Calculated properties

When non-polar orthorhombic (Pbcn) Hf0.5Zr0.5O2 (clamped to the polar phase's (001) plane at -3% biaxial strain, in its own lowest orientation, one quasi-random Hf16Zr16O64 cell) is calculated with r2SCAN (remark: not checked against measurements), the energy difference from the polar Pca2_1 film, E − E_film(Pca2_1) is -22.7 meV per formula unit.
We ran r2SCAN+rVV10 on magnesium-doped tetragonal HfO2 (space group P42/nmc) with Mg on 3.12% of its cation sites and compensating vacancies on 1.56% of its O sites (εxx = εyy = +3% referred to the polar phase's (111) plane, this phase's own lowest-energy orientation, one SQS realization, Hf31MgO63) (remark: this method missed its lab check; the tetragonal cell is distorted, and is tetragonal only on average) and found that its energy difference from the polar Pca2_1 film, E − E_film(Pca2_1) is 4.7 meV per formula unit.
We ran PBEsol on HfO2 in the centrosymmetric, antipolar orthorhombic Pbca structure (on a (011) polar-phase template at +3% epitaxial strain, each phase in its own minimum-energy orientation) (remark: not checked against measurements) and found that its energy difference from the polar Pca2_1 film, E − E_film(Pca2_1) is 4.0 meV per formula unit.
When polar orthorhombic (Pca21) Hf0.5Zr0.5O2 with Ge on 6.25% of the cation sites (clamped to the polar phase's (111) plane at +2% biaxial strain, in its own lowest orientation, one quasi-random Hf15Zr15Ge2O64 cell) is calculated with PBEsol (remark: not checked against measurements), the energy difference from the polar Pca2_1 film, E − E_film(Pca2_1) is 0.0 meV per formula unit.
When Ca-doped antipolar orthorhombic Pbca Hf0.5Zr0.5O2 with 3.12% Ca on the cation sites and 1.56% charge-compensating O vacancies on the O sites (εxx = εyy = +3% referred to the polar phase's (001) plane, this phase's own lowest-energy orientation, one SQS realization, Zr16Hf15CaO63) is calculated with LDA (remark: not checked against measurements), the energy difference from the polar Pca2_1 film, E − E_film(Pca2_1) is -36.3 meV per formula unit.